[rev-vdW-DF2//r²SCAN+rVV10] Cu(100) with a c(2×2) Cl overlayer at half-monolayer coverage in fourfold hollows, RuO4 adsorbed, 1.01 nm² supercell (remark: not checked against measurements): ΔE_ads for the molecularly adsorbed state (negative = stable) = -0.26 eV
[transition-state theory on optB88-vdW//r²SCAN+rVV10] α-cristobalite SiO2(101) at a coverage of 4.9 Cl nm⁻², (cyclopentadienyl)tris(dimethylamido)hafnium adsorbed, supercell area 1.63 nm², p_gas = 10 Pa (remark: not checked against measurements): log10 of the equilibrium fractional coverage by the intact molecule at 250 °C, ignoring reactions = -7.2
[optB88-vdW//r²SCAN+rVV10] pristine TiN(100), reaction CHO2* + H2 → HCOOH + H* at a full inhibitor layer of HCOOH (bound by HCOOH → CHO2* + ½ H2; 5.6 per nm²), 1.78 nm² supercell (remark: r2SCAN+rVV10 missed its lab check on layers' densities and losses; a higher saddle may lie on the way): ΔE‡ (from the adsorbed state) = 2.05 eV, transition-state energy relative to the separated reactants = 1.94 eV
[transition-state theory on rev-vdW-DF2//r²SCAN+rVV10] chlorinated monoclinic HfO2(-111), with 2.3 terminal Cl and 6.9 bridging Cl per nm², reaction Ru(tmm)(CO)3 → Ru(tmm)(CO)2* + CO (Ru(tmm)(CO)3 = tricarbonyl(trimethylenemethane)ruthenium), 1.31 nm² cell, gas at 10 Pa (remark: this method missed its lab check on sticking probabilities; includes the strain of a crowded layer): log10(net TOF / s⁻¹) at 150 °C, without competing reactions = -16.5, log10(net TOF / s⁻¹) at 250 °C, without competing reactions = -13.2, log10(net TOF / s⁻¹) at 350 °C, without competing reactions = -10.9, log10(net TOF / s⁻¹) at 450 °C, without competing reactions = -9.2
[transition-state theory on rev-vdW-DF2//r²SCAN+rVV10] clean (0001) facet of Ru, reaction Ru(tmm)(CO)3 → Ru(tmm)(CO)2* + CO* (Ru(tmm)(CO)3 = tricarbonyl(trimethylenemethane)ruthenium) at a full inhibitor layer of (dimethylamino)dimethyl(octyl)silane (bound by SiMe2(nOct)(NMe2) → SiC12H28N* + ½ H2; 1.9 per nm²), less one molecule per cell,, supercell area 1.57 nm², p_gas = 10 Pa (remark: not checked against measurements; from a constrained structure, not a true saddle; the rate leaves out the wait in a deeper state, so may be far too fast; the reference layer relaxed to a lower form; the top may be a constrained point on the way into the layer; with estimated vibrations): log10(net TOF / s⁻¹) at 150 °C, without competing reactions = 1.0, log10(net TOF / s⁻¹) at 250 °C, without competing reactions = 0.7, log10(net TOF / s⁻¹) at 350 °C, without competing reactions = 0.4
[transition-state theory on optB88-vdW//r²SCAN+rVV10] clean (110) facet of W, reaction C4H9S* + H2 → BuSH + H* at a full inhibitor layer of butanethiol (bound by BuSH → C4H9S* + ½ H2; 6.1 per nm²), supercell area 1.48 nm², p_gas = 10 Pa (remark: r2SCAN+rVV10 missed its lab check on layers' densities and losses): Arrhenius activation energy of the gaseous product's desorption step, 250 °C = 1.51 eV, log10 of the desorption rate constant of the gaseous product in s⁻¹ at 250 °C = 3.9
[r²SCAN+rVV10] β-Si3N4(0001) with 6.0 Cl and 6.0 NH per nm², HfCl4 adsorbed, 1.50 nm² cell: closest-contact distance r_min from adsorbate Cl to surface Cl = 3.65 angstrom, Q_Bader(adsorbate) = 0.01 e